Simulation summary

Compound, Symmetry, System, Functional, Remark, Result
zinc blende Ge0.5Si0.5, -, "Al atom occupying a Si lattice site (Al_Si), ordered structure, -1 charge state, defect concentration 1×10²⁰ cm⁻³, electron-phonon scattering neglected", PBEsol (partly with r²SCAN force constants) + T-matrix and Boltzmann transport, "the same calculation in r2SCAN missed its lab check on dopants that give free carriers; the change in the bonds probably reaches beyond the atoms calculated; the real, disordered material conducts heat much less well", lattice contribution to thermal conductivity at 300 K including boundary scattering with Lb = 20 nm 8.55 W/(m K); lattice contribution to thermal conductivity at 300 K including boundary scattering with Lb = 100 nm 20.1 W/(m K); lattice contribution to thermal conductivity at 300 K including boundary scattering with Lb = 1000 nm 43.7 W/(m K)
gas-phase DEA reaction SbFBr + e⁻ → SbBr⁻ + F, -, -, B2GP-PLYP-D3(BJ)//ωB97X-D3(BJ), not checked against measurements, thermochemical threshold Eth(0 K) 2.75 eV
dissociation of gas-phase In(NCO)⁻ into In and NCO⁻, -, -, ωB97M-V//ωB97X-D3(BJ), not checked against measurements, dissociation energy (T = 0 K) 1.26 eV
gas-phase ion-pair formation e⁻ + Zr(NH2)3(NMe2) → Zr(NH2)3⁺ + NMe2⁻ + e⁻, -, -, B2GP-PLYP-D3(BJ)//ωB97X-D3(BJ), not checked against measurements, thermochemical threshold Eth(0 K) 9.10 eV
a free-standing (110) film of 8 cation layers cut from polar orthorhombic (Pca21) Hf0.5Zr0.5O2, -, "polar axis c, Hf and Zr in alternate planes, with 2 H2O taken up on each face per 37 Å² cell", r²SCAN+rVV10, the same calculation in HSE06 missed its lab check; sensitive to the arrangement of H; the k-mesh can miss a band edge, ionization energy from the bulk VBM at the surface with the higher vacuum level 6.81 eV; E_vac − E_VBM(bulk) on the side with the lower vacuum level 6.69 eV
low-density amorphous structure of InGaZnO4 at 5.24 grams per cubic centimetre, -, "O atom (bonded to 1 In, 1 Ga and 1 Zn at 1.80 to 2.12 Å), melt-quench model no. 5, without defects", HSE06 on r²SCAN geometries, such values missed their lab check; a learned potential made the glass, ¹⁷O QCC (C_Q) 5.79 MHz
association complex formed by AlH(CH3)2 and SiH2I2 in the gas phase before they exchange ligands to yield Al(CH3)2I and SiH3I, -, multiplicity: singlet, PW6B95-D3(BJ)//ωB97X-D3(BJ), not checked against measurements, "enthalpy minus the summed enthalpies of the isolated reactants, all at 298 K -35.1 kJ mol⁻¹"
amorphous TiO2 surface bearing 4.1 OH groups per nm², -, "reaction [C2H5O]* + MoO2Cl2 → Cl* + [C2H5O]MoO2Cl at a full inhibitor layer of ethanol (bound by EtOH + OH* → C2H5O* + H2O; 4.1 per nm²), 1.46 nm² of surface per supercell", ωB97M-V//r²SCAN+rVV10, not checked against measurements; in the adsorbed product the ligand only bridges to the surface; one patch of a glass that a learned potential made, "reaction energy with the products still adsorbed, referenced to the separated reactants -0.94 eV"
the reaction BH2* → BH* + H* on Ru(10-15), -, -, RPBE//rev-vdW-DF2, not checked against measurements, "energy change of the surface reaction, each species adsorbed on its own -0.20 eV"
CH3O* → CH3* + O* on Cu(111), -, -, r²SCAN+rVV10//rev-vdW-DF2, the same calculation in rev-vdW-DF2 missed its lab check, reaction barrier measured from the adsorbed reactant 1.87 eV
aqueous [MoOCl(OH)3(H2O)]⁻, -, "distorted octahedral, doublet", ωB97M-V/SMD//B3LYP-D4 with no outer waters, -, highest occupied MO energy -8.538 eV; LUMO level (possibly a diffuse orbital) 0.325 eV; ΔG_solv (implicit solvent) -283.3 kJ mol⁻¹; dipole moment relative to the centre of mass 6.07 D
hydroxylated α-Al2O3(0001) (15.3 bridging OH per nm²) with adsorbed IF5, -, "molecular adsorption, coverage 0.73 nm⁻²", r²SCAN+rVV10, -, "closest bonding distance of adsorbate I to surface O 2.64 Å; largest I-F bond length change, adsorbed minus free molecule 0.066 Å"
cubic tantalum, No. 229, "B interstitial migration, path: the lowest for long-range travel", GGA-PBEsol, this method missed its lab check, "Em(ΔV/V0 = -1.5%, hydrostatic strain) 1.046 eV; Em(ΔV/V0 = +1.5%, hydrostatic strain) 1.042 eV; diffusion barrier with -2% equibiaxial strain applied in the (110) plane (most favourable orientation) 0.938 eV; diffusion barrier with +2% equibiaxial strain applied in the (110) plane (most favourable orientation) 1.073 eV; migration energy at -1% strain under uniaxial stress along [100], most favorable orientation 0.976 eV; migration energy at +1% strain under uniaxial stress along [100], most favorable orientation 1.080 eV"
"shorted PbTiO3-based FeCAP (P4mm phase, (001) orientation) with Ag(001) electrodes", -, "17 cation planes thick, ending in TiO2, fcc Ag strained to fit the film, abrupt single-domain model", spin-polarized r²SCAN+rVV10 on geometries relaxed without spin, "the same calculation in r2SCAN+rVV10 missed its lab check; the electrode is strained by up to 5.0%; carriers spilled into the film in r2SCAN+rVV10, so barriers and fields reflect a pinned band edge, not the interface; includes any change in the interface's bonding", electron barrier change ΔΦn upon polarization switching (away from the electrode minus toward it) 1.16 eV
zinc blende silicon carbide, -, Be atom occupying a C lattice site (Be_C), G0W0 from r²SCAN + r²SCAN relaxation energies, an unsure finite-size correction; a charge may not be stable; not converged with the cell's size; not checked against measurements, (4+/3+) thermodynamic transition level above the valence band edge 0.77 eV; (3+/2+) thermodynamic transition level above the valence band edge 0.95 eV
amorphous In-Ga-Zn oxide (In:Ga:Zn = 1:3:2), -, "Ga atom (neighbours O at 1.84, 1.84 and 1.90 Å; H at 1.55 Å; nearest metal Ga at 2.81 Å; 1.55 Å from the defect) at an O vacancy holding one H (charge 0; as H on metal; the missing O was bonded to 3 Ga; nearest metals Ga at 1.7 Å, Ga at 2.0 Å, Ga at 2.1 Å, Ga at 3.4 Å and Ga at 3.6 Å)", HSE06 on r²SCAN geometries, not checked against measurements; a learned potential made the glass; this method's Ga and In couplings were 30 to 70% too small in two measured radicals; the isotropic part lacks core polarization; this form is never the stable one in HSE06, ⁶⁹Ga Fermi-contact hyperfine constant 344 MHz; principal ⁶⁹Ga hyperfine coupling constant of smallest magnitude 328 MHz; intermediate-magnitude principal value of the ⁶⁹Ga hyperfine tensor 329 MHz; largest-magnitude principal value of the ⁶⁹Ga hyperfine tensor 376 MHz
"amorphous Si46N32C26H28 (SiCN:H, [H] = 21 at.%)", -, one triplet O2 molecule, transition-state theory on r²SCAN on r²SCAN+rVV10 geometries, "not checked against measurements; the glass is a bond-switching model; the search can miss sites where the gas takes an electron or reacts; for the intact gas, which may also react with the glass; may be too low, as a cell with no path isn't counted; uncertain by an order of magnitude or more; a real film may be far more permeable; in some cells another electronic state may be lower", "base-10 logarithm of the dilute-gas permeability P in mol/(m s Pa) at 25 °C, median across 3 cells -39.9; base-10 logarithm of the dilute-gas permeability P in mol/(m s Pa) at 200 °C, median across 3 cells -30.9; base-10 logarithm of the dilute-gas permeability P in mol/(m s Pa) at 400 °C, median across 3 cells -26.2"
the aqueous reaction H2O + SiH2(OH)(SnH3) → SiH2(OH)2 + SnH4, -, "undissociated molecules at 1 mol/L in pure water, no explicit solvent", DLPNO-CCSD(T)/CBS//B3LYP-D4 plus ωB97M-V/SMD solvation, checked against only a few measurements, ΔG_rxn at 25 °C -92.1 kJ mol⁻¹
dissociation of adsorbed C2H5 into C2H4* and H* on Si-terminated TaSi2(10-12), -, -, RPBE//rev-vdW-DF2, -, reaction barrier measured from the adsorbed reactant 1.18 eV
gas-phase EI fragmentation Zr(SiCl3)Cl3 + e⁻ → [Zr(SiCl3)Cl2]⁺ (rearrangement ion) + Cl + 2e⁻, -, -, r²SCAN-D4//ωB97X-D3(BJ), not checked against measurements, thermochemical threshold Eth(0 K) 11.49 eV
the gas-phase dissociative electron attachment e⁻ + SiHF2 → SiF2 + H⁻, -, -, ωB97M-V//ωB97X-D3(BJ), not checked against measurements, thermochemical threshold Eth(0 K) 0.79 eV
"three-coordinated Si defect (2 × N, 1 × O neighbors) near the interface of Si(001) with Si2N2O", -, "3.5 Å into the amorphous Si2N2O from interface 1, total charge 0, reaction: Si-H + HF → Si-F + H2", HISS + transition-state theory with a kT/h prefactor, one path at one site in one model; not checked against measurements, "log10(k_forward [s⁻¹]), ZPE included, at 125 °C -6.1; log10(k_forward [s⁻¹]), ZPE included, at 400 °C 1.9"
"one Cu atom on free-standing pristine monolayer h-BN, at 6% biaxial tension", -, "as-landed position, N_sheet = 72 with PBC", HSE06+rVV10 on r²SCAN+rVV10 geometries, -, "HOMO level, with the atom-side vacuum level as zero -4.13 eV; E_LUMO − E_vac (atom side) -2.26 eV"
cubic rhodium, No. 225, "free-standing (100) nanofilm (thickness 3.04 nm), thickness 16 ML, temperature 300 K, current direction [001]", RPBE on rescaled r²SCAN geometries, not checked against measurements, ballistic Landauer conductance per width 73.0 G₀/nm; ballistic conductance normalised to cross-sectional area 1.84 ×10¹⁵ S/m²; conductance per unit cross section relative to bulk in the ballistic limit 0.788; conductivity normalised by its bulk value at the same constant τ 0.630
gas-phase reaction NbCl5(PMe3) → NbCl5 + PMe3, -, -, a collision-limit estimate on r²SCAN-D4//PBE0-D3(BJ), not checked against measurements, upper limit of log10 k∞ (k∞ in s⁻¹) at 200 °C 4.6; upper limit of log10 k∞ (k∞ in s⁻¹) at 300 °C 6.9; upper limit of log10 k∞ (k∞ in s⁻¹) at 400 °C 8.6
"Mo(110), with half a layer of O in threefold hollows (2×1)", -, "reaction H2 → H* + H* (with one H going to the surface's O), 1.12 nm² cell", RPBE//r²SCAN+rVV10, r2SCAN+rVV10 missed its lab check on barriers, activation barrier relative to the adsorbed state 0.66 eV; transition-state energy referenced to the reactants at infinite separation 0.88 eV
tetragonal ditungsten nitride, No. 141, r2SCAN-optimized geometry, r²SCAN + Boltzmann transport with a constant mean free path, not checked against measurements; the lattice has imaginary phonons at 295 K in one or more functionals, "orbital contribution to the transverse MR ratio (3-axis avg., B·λ = 100 T·nm) 1.1 %; orbital contribution to the transverse MR ratio (3-axis avg., B·λ = 1000 T·nm) 38 %; longitudinal orbital MR (three-axis average, field × mean free path = 100 T nm) 0.51 %; longitudinal orbital MR (three-axis average, field × mean free path = 1000 T nm) 16 %"
Si–O scission by HF(aq) in Si(OH)3-OPO(OH)2 (PSG cluster model), -, "extra explicit waters: 3, etchant: 1 M, mechanism: associative", ωB97M-V/SMD//B3LYP-D4, this method missed its lab check, "ΔGRC relative to isolated reactants (T = 25 °C) -7.7 kJ mol⁻¹; ΔG‡(TS1) vs. separated reactants (Si–F formation + H transfer, 25 °C) 26.5 kJ mol⁻¹; ΔG of the adduct intermediate with respect to the separate reactants at 25 °C -14.0 kJ mol⁻¹; Gibbs free energy of TS2 (Si–O bond cleavage) relative to the separated reactants at 25 °C -6.2 kJ mol⁻¹; relative Gibbs energy of the post-reaction complex (25 °C, separated reactants as zero) -27.4 kJ mol⁻¹"
"aqueous-phase rupture of the Ge–O linkage in Ge(OH)3-OSi(OH)3, a cluster mimicking the oxide on SiGe, by the HF2⁻ anion", -, "3 added explicit waters, c(etchant) = 1 mol/L, associative path instead of the lowest path located", LC-ωPBE-D3(BJ)/SMD//B3LYP-D4, this method missed its lab check; the vibrations don't confirm a saddle, Δ‡G at 25 °C (greatest increase from the reactants or any preceding local minimum) 35.6 kJ mol⁻¹
"AlN(0001), with NH2 on three in four of the top Al atoms and NH3 on the rest", -, "reaction N-H* + Ru(PhEt)(Et-chd) → N-Ru(PhEt)(Et-chd·H)* (Ru(PhEt)(Et-chd) = (1-ethyl-1,4-cyclohexadiene)(ethylbenzene)ruthenium), 1.00 nm² cell", r²SCAN+rVV10, this method missed its lab check on barriers; a lower path may exist; crowded by its periodic images; the polar slab has an unscreened field, activation barrier relative to the adsorbed state 2.74 eV
amorphous In-Zn oxide (In:Zn = 5:1), -, "O atom (bonded to 3 In at 2.04 to 2.10 Å), defect-free, quenched sample 2", r²SCAN, "such values missed their lab check; a learned potential made the glass; the sign means little, as η is near 1", ¹⁷O QCC (C_Q) 4.73 MHz; ηQ 0.97
an O vacancy near the interface of amorphous HfO2 on amorphous In2O3, -, "2.0 Å into the amorphous HfO2 from interface 1, total charge 0, reaction: the O vacancy + H2 → 2 H on its cations", r²SCAN+rVV10, one path at one site in one model; the H2 is bound to the site; a lower spin state wasn't relaxed; not checked against measurements, reverse reaction barrier 1.11 eV